First-principles data

Task: estimate the DFT-HSE06 result for potassium tetrabromoaluminate (#52).
Answer: calculated minimum direct band gap 5.42 eV and calculated band gap in the presence of spin-orbit coupling 5.38 eV

Task: estimate the DFT-HSE06 result for Mg2AlTaN4 (#31).
Answer: calculated minimum direct band gap 4.85 eV, calculated band gap in the presence of spin-orbit coupling 4.59 eV and calculated spin-orbit-corrected direct band-gap energy 4.77 eV

Q: What does DFT-HSE06 give for HgBF4 (C2/m)?
A: The calculated minimum direct band gap is 4.54 eV, the calculated band gap in the presence of spin-orbit coupling is 4.14 eV and the calculated spin-orbit-corrected direct band-gap energy is 4.53 eV.

Q: What does DFT-HSE06 give for CuMnInSe3 (#8)?
A: The calculated minimum direct band gap is 1.32 eV.

Q: What does DFT-HSE06 give for Ge2TeSe (#26)?
A: The calculated minimum direct band gap is 0.56 eV, the calculated band gap in the presence of spin-orbit coupling is 0.39 eV and the calculated spin-orbit-corrected direct band-gap energy is 0.47 eV.

Task: estimate the DFT-HSE06 result for Tl4Zn3F10 (I4/mmm).
Answer: calculated minimum direct band gap 4.81 eV, calculated band gap in the presence of spin-orbit coupling 4.62 eV and calculated spin-orbit-corrected direct band-gap energy 4.62 eV

Task: estimate the DFT-HSE06 result for Cs4P2Se9 (C2/c).
Answer: calculated minimum direct band gap 2.44 eV and calculated band gap in the presence of spin-orbit coupling 2.43 eV

Task: estimate the DFT-r2SCAN result for NaCaTiTaO6 (#7).
Answer: calculated minimum direct band gap 3.01 eV and calculated band gap in the presence of spin-orbit coupling 2.95 eV